DFT results

According to PBE0-D3(BJ)//ωB97X-D3(BJ), the IrCl + O⁺ + 2e⁻ channel in the electron ionization of gas-phase IrOCl (remark: not checked against measurements) has a thermochemical threshold at 0 K of 18.90 eV. At the r2SCAN-D4//ωB97X-D3(BJ) level, the reaction Ni(CO)(PH3)(g) + e⁻ → Ni(CO)⁺(g) + PH3(g) + 2e⁻ (remark: not checked against measurements; the double hybrid and the other functionals disagree) shows a thermochemical threshold at 0 K of 9.76 eV. At the r2SCAN-D4//ωB97X-D3(BJ) level, the reaction GeH3Cl(g) + e⁻ → GeH2Cl(g) + H⁻(g) (remark: not checked against measurements) shows a thermochemical threshold at 0 K of 2.70 eV. According to ωB97M-V//ωB97X-D3(BJ), the gas-phase dissociative electron attachment e⁻ + MoO2EtCl → MoO2Cl + C2H5⁻ (remark: not checked against measurements) has a thermochemical threshold at 0 K of 3.03 eV. According to r2SCAN-D4//ωB97X-D3(BJ), the gas-phase dissociative electron attachment e⁻ + Ru(MeCp) → Ru⁻ + MeCp (remark: not checked against measurements; an atom's spin-orbit lowering may be too small) has a thermochemical threshold at 0 K of 2.23 eV. At the B2GP-PLYP-D3(BJ)//ωB97X-D3(BJ) level, the gas-phase ion-pair formation e⁻ + SiH2(OMe)2 → SiH2(OMe)⁺ + OCH3⁻ + e⁻ (remark: not checked against measurements) shows a thermochemical threshold at 0 K of 10.45 eV. According to PBE0-D3(BJ)//ωB97X-D3(BJ), the gas-phase dissociative electron attachment e⁻ + Ru(Me-amd)(CO)2 → Ru(CO)2 + Me-amd⁻ (Me-amd: N,N'-dimethylacetamidinato) (remark: not checked against measurements) has a thermochemical threshold at 0 K of 2.39 eV. According to CCSD(T)//ωB97X-D3(BJ), the gas-phase dissociative electron attachment e⁻ + tBuNH2 → NHtBu + H⁻ (parent molecule: tert-butylamine) (remark: not checked against measurements) has a thermochemical threshold at 0 K of 3.55 eV. At the ωB97M-V//ωB97X-D3(BJ) level, the reaction BeI2(g) + e⁻ → BeI(g) + I⁻(g) (remark: not checked against measurements) shows a thermochemical threshold at 0 K of 1.10 eV. According to CCSD(T)//ωB97X-D3(BJ), the polar dissociation of an isolated ZnCl2(C2H4) molecule to ZnCl2⁻ and C2H4⁺ by electron impact (remark: not checked against measurements) has a thermochemical threshold at 0 K of 9.80 eV. At the CCSD(T)//ωB97X-D3(BJ) level, the reaction CH2CHO(g) + e⁻ → HCO⁺(g) + CH2(g) + 2e⁻ (parent molecule: vinoxy radical) (remark: not checked against measurements) shows a thermochemical threshold at 0 K of 12.31 eV. At the r2SCAN-D4//ωB97X-D3(BJ) level, dissociative attachment (e + ScBr → Sc + Br⁻, gas phase) (remark: not checked against measurements; a ground state's spin is unsure) shows a thermochemical threshold at 0 K of 1.05 eV. According to CCSD(T)//ωB97X-D3(BJ), the electron-attachment-induced fragmentation of vapor-phase TaI3 into TaI2⁻ and neutral I (remark: not checked against measurements; includes a large, rough spin-orbit shift; a ground state's spin is unsure) has a thermochemical threshold at 0 K of 1.40 eV. At the ωB97M-V//ωB97X-D3(BJ) level, the gas-phase dissociative ionization e⁻ + Mo(CO)3 → Mo(CO)2 + CO⁺ + 2 e⁻ (remark: not checked against measurements; a ground state's spin is unsure) shows a thermochemical threshold at 0 K of 16.58 eV. At the CCSD(T)//ωB97X-D3(BJ) level, the FeBr + Br⁺ + 2e⁻ channel in the electron ionization of gas-phase FeBr2 (remark: not checked against measurements; a ground state's spin is unsure) shows a thermochemical threshold at 0 K of 15.74 eV. According to B2GP-PLYP-D3(BJ)//ωB97X-D3(BJ), the gas-phase dissociative electron attachment e⁻ + B(CF3)Cl2 → B(CF3)Cl + Cl⁻ (remark: not checked against measurements) has a thermochemical threshold at 0 K of 1.66 eV.